formula & symmetry & method & result & experiment \\
\hline
α-SnO & - & r²SCAN & volumetric mass density 6.25 g/cm³; E_compound − E_competing phases 41 meV/atom; atomisation energy per atom 4.41 eV/atom & density 6.3 g/cm³, cohesive energy 837.1 kJ/mol (atomisation enthalpy at 298 K) \\
ScMo3C3 & Pm-3m, no. 221 & r²SCAN & volumetric mass density 7.51 g/cm³; E_compound − E_competing phases 130 meV/atom; atomisation energy per atom 6.46 eV/atom; DOS at the Fermi level 0.38 per eV per atom & - \\
TaB & I41/amd, no. 141 & r²SCAN & volumetric mass density 14.18 g/cm³; E_compound − E_competing phases 22 meV/atom; atomisation energy per atom 7.94 eV/atom; DOS at the Fermi level 0.22 per eV per atom & TaB (orthorhombic, Cmcm): density 14.2 g/cm³ (298 K) \\
InTiS2 & P63/mmc, no. 194 & r²SCAN & volumetric mass density 4.41 g/cm³; E_compound − E_competing phases 19 meV/atom; atomisation energy per atom 4.43 eV/atom; DOS at the Fermi level 0.51 per eV per atom & - \\
Sr3Pd2Cu & P-3m1, no. 164 & r²SCAN & volumetric mass density 5.80 g/cm³; E_compound − E_competing phases 105 meV/atom; atomisation energy per atom 3.26 eV/atom; DOS at the Fermi level 0.36 per eV per atom & - \\
Cs2TlGaTe4 & I-42m & r²SCAN & volumetric mass density 5.47 g/cm³; atomisation energy per atom 2.70 eV/atom & - \\
Ag2In2TiS4 & P42/mcm, no. 132 & r²SCAN+rVV10 & volumetric mass density 4.62 g/cm³; atomisation energy per atom 3.83 eV/atom & - \\
Hf2BTe & P63/mmc & r²SCAN & volumetric mass density 11.03 g/cm³; atomisation energy per atom 6.19 eV/atom; DOS at the Fermi level 0.471 per eV per atom & - \\